crystal; space group; case; method; remark; result
Cd4Zn3Te7; R3m; Tl incorporated on the Cd sublattice (site 1 of 4), 1/12 substitution; WC; doubtful; "net spin magnetisation per cell 0.162 μB; largest on-site spin moment 0.021 μB"
scheelite-type CaMoO4; -; Ta incorporated on the Ca sublattice, 1/4 substitution; PBEsol; doubtful: the moment doesn't fit the electron count, so bands are partly filled on this k-mesh; "net spin magnetisation per cell 2.695 μB; largest on-site spin moment 0.557 μB"
CaH2O2; P21/c; neutral H vacancy (site 2 of 2), 40-atom cell; r2SCAN+D3(BJ); -; "net spin magnetisation per cell 1 μB; largest on-site spin moment 0.791 μB"
ordered In0.125Ga0.625Al0.25As; R3m; neutral As vacancy (site 5 of 8), 48-site supercell; PBEsol; doubtful: the moment doesn't fit the electron count, so bands are partly filled on this k-mesh; "net spin magnetisation per cell 0.630 μB; largest on-site spin moment 0.064 μB"
CrVP2O8F2; P-1; neutral P vacancy, 28-site supercell; MGGAC; -; "net spin magnetisation per cell 0.998 μB; largest on-site spin moment 1.279 μB"
In2Si2O7; C2/m; Rh substituting for Si, 1 in 6; PBEsol; -; "net spin magnetisation per cell 1 μB; largest on-site spin moment 0.463 μB"
chalcopyrite AgAlTe2; -; Ru incorporated on the Al sublattice, 1/10 substitution; r2SCAN+rVV10; -; "net spin magnetisation per cell 1 μB; largest on-site spin moment 0.790 μB"
Al4CN2O; I-42m; P incorporated on the C sublattice, 1/5 substitution; TASK; doubtful; "net spin magnetisation per cell 0.475 μB; largest on-site spin moment 0.007 μB"
BeAcGeH; P3m1; neutral H vacancy, 36-site supercell; PBEsol; -; "net spin magnetisation per cell 0.923 μB; largest on-site spin moment 0.052 μB"
RbLi2BiCl6; R-3; Si incorporated on the Bi sublattice, 1/4 substitution; r2SCAN; -; "net spin magnetisation per cell 1 μB; largest on-site spin moment 0.383 μB"
In6Al2P5Sb3; Pm; neutral In vacancy (site 6 of 6), 32-atom cell; PBEsol; doubtful: the moment doesn't fit the electron count, so bands are partly filled on this k-mesh; "net spin magnetisation per cell 0.771 μB; largest on-site spin moment 0.123 μB"
Hg2Zn2Se3Te; R3m; Sb substituting for Te, 1 in 4; AM05; doubtful: the moment doesn't fit the electron count, so bands are partly filled on this k-mesh; "net spin magnetisation per cell 0.631 μB; largest on-site spin moment 0.099 μB"
CsCaN3O6; R3; neutral Cs interstitial, 44-site supercell; PBEsol; -; "net spin magnetisation per cell 1 μB; largest on-site spin moment 0.055 μB"
La2NiZnO6; C2/m; neutral La vacancy, 40-atom cell; r2SCAN+rVV10; doubtful; net spin magnetisation per cell 3 μB
HfGeO4; C2/c; B substituting for Ge, 1 in 4; r2SCAN; -; "net spin magnetisation per cell 1 μB; largest on-site spin moment 0.182 μB"
CaMg2N2; P-3m1; Ge incorporated on the N sublattice, 1/18 substitution; MVS; -; "net spin magnetisation per cell 0.993 μB; largest on-site spin moment 0.254 μB"